Simulation summary

| Crystal | Symmetry | System | Method | Remark | Result | experiment |
|---|---|---|---|---|---|---|
| LaY5Al4 | P4/mmm | (101) face, film thickness 10.5 Å | DFT-r2SCAN | doubtful | density of states within about 0.2 eV of the Fermi level 0.833 states/eV per atom | - |
| Sc2C | P-3m1 | Nb substituting for Sc, 1 in 18 | DFT-r2SCAN | - | lattice constant a 3.310 Å; lattice constant c 5.605 Å; mean distance from the doped site to its 3 nearest neighbours 2.111 Å; change in volume per atom -1.723 % | - |
| FeBi2F8 | C2/m | (010) face, film thickness 3.7 Å | DFT-PBEsol | - | magnetic moment 0.36 μB per atom | - |
| Sn3Ge8Si | P3m1 | As_Ge defect (site 4 of 8), site fraction 1/24 | DFT-r2SCAN | doubtful | substitution energy 0.05 eV | - |
| BiAlO3 | Pcca | - | DFT-HSE06 | - | calculated band gap 3.54 eV | - |
| Sr2PdIn2 | - | (001) thin film, ca. 11 Å thick, in the ordered crystal's own setting, outermost In sites occupied by Ga | DFT-HSE06 | - | work function 2.83 eV | - |
| V6AlSn | Pm-3 | Cd_Al defect, site fraction 1/4 | DFT-r2SCAN | - | density of states within about 0.4 eV of the Fermi level 1.271 states/eV per atom | - |
| Sc4RhNi2 | R-3m | - | SevenNet-l3i5 (machine-learned potential) | - | volume 18.4 Å³ per atom | - |
| Ni2AuIn | Fm-3m | - | DFT-PBEsol | - | calculated band gap 0.00 eV | - |
| NaLi2LaBi2 | C2/m | neutral Li vacancy, 24-atom cell, from the pure elements | DFT-PBEsol | - | formation energy 1.30 eV | - |
| Ti5Ni6Al | Immm | - | EAM (force field) | doubtful: it relaxed to a cell whose proportions differ from the given one's by over 8% | volume 14.1 Å³ per atom | - |
| Mg5Rh4Pt | P4/mmm | (110) face, film thickness 6.6 Å | DFT-PBEsol | - | surface energy 1.75 J/m² | - |
| beta-tridymite silicon dioxide | P63/mmc | - | DFT-HSE06 | - | calculated band gap 7.19 eV | SiO2 (quartz, P3121): band gap 9.0 eV (approximate) |
| Fe5Al2 | R-3m | (10-11) face, film thickness 10.2 Å | HSEsol | doubtful: it includes the strain energy of another functional's geometry | surface energy 2.53 J/m² | - |
| Ga3NPSb | P3m1 | (11-20) face, film thickness 7.5 Å | DFT-r2SCAN | - | calculated band gap 0.64 eV | - |
| 3R-silver aluminum oxide | - | Zn_Ag defect, site fraction 1/7 | r2SCAN+SOC | doubtful: it includes the strain energy of another functional's geometry | substitution energy 0.16 eV | - |
| La3Sc2Ge3 | P63/mcm | Hf_Sc defect, site fraction 1/8 | DFT-PBEsol | - | density of states within about 0.4 eV of the Fermi level 1.070 states/eV per atom | - |
| Sn2Ge2SSe7 | P3m1 | neutral S-on-Se antisite (site 4 of 7), 36-atom cell, from the pure elements | r2SCAN+D3(BJ) | - | formation energy -0.28 eV | - |
| PdAu2In | P4/mmm | Pt_Au defect, site fraction 1/16 | DFT-r2SCAN | - | density of states within about 0.4 eV of the Fermi level 0.382 states/eV per atom | - |
| CaPt3P | C2/m | V_Pt^{0} defect (9-fold site), supercell of 30 atoms | r2SCAN+SOC | - | density of states within about 0.4 eV of the Fermi level 0.369 states/eV per atom | - |
| HfTa5N6 | P-3m1 | V_N^{0} defect (site 1 of 3), supercell of 48 atoms | DFT-r2SCAN | - | mean outward shift of the defect site's first shell of neighbours 0.046 Å; largest shift of a host atom 0.051 Å | - |
| Y2CdSe4 | I41/amd | Sb_Se defect, site fraction 1/16 | DFT-PBEsol | doubtful | net spin moment of the cell 0.217 μB; largest spin moment on one atom 0.067 μB | - |
| CsRbOsO4 | I-4 | (100) face, film thickness 6.6 Å | HSEsol+SOC | - | ionization energy 4.35 eV | - |
| PH4I | P4/nmm | Si_P defect, site fraction 1/8 | r2SCAN+D3(BJ) | - | lattice constant a 6.238 Å; lattice constant c 4.742 Å; mean distance from the doped site to its 4 nearest neighbours 1.484 Å; change in volume per atom 1.901 % | - |
| SrBeSbH | P3m1 | (11-20) face, film thickness 12.6 Å | DFT-PBEsol | - | calculated band gap 1.02 eV | - |
| Y4PdZn2Al | - | (10-10) thin film, thickness ≈ 7 Å, indexed as {211} in the underlying cubic cell, Ga substituted for the outermost Al | DFT-r2SCAN | - | density of states within about 0.2 eV of the Fermi level 0.789 states/eV per atom | - |
| ZrPt4Pd | Cmcm | (010) face, film thickness 5.9 Å | DFT (LDA) | doubtful: it includes the strain energy of another functional's geometry | surface energy 2.81 J/m² | - |
| Sr2Sb2Te | I4/mmm | (101) face, film thickness 12.5 Å | DFT-PBEsol | doubtful | work function 2.61 eV | - |
| CoNiInSb | Pmma | V_In^{0} defect, supercell of 32 atoms | HISS | - | density of states within about 0.4 eV of the Fermi level 0.333 states/eV per atom; spin polarisation near the Fermi level -6.56 %; net spin moment of the cell 15.17 μB; largest spin moment on one atom 1.810 μB | - |
| NbMoN | P3m1 | (11-20) surface, 6.2 Å film | WC | doubtful: it includes the strain energy of another functional's geometry | surface energy 2.56 J/m² | - |
| Sn8Si4Ge11N | Amm2 | - | r2SCAN+SOC | - | density of states within about 0.4 eV of the Fermi level 0.188 states/eV per atom | - |
| La2PdAu3Ge4 | P-4m2 | Ga_Ge defect (site 2 of 3), site fraction 1/16 | DFT-HSE06 | - | density of states within about 0.4 eV of the Fermi level 0.354 states/eV per atom | - |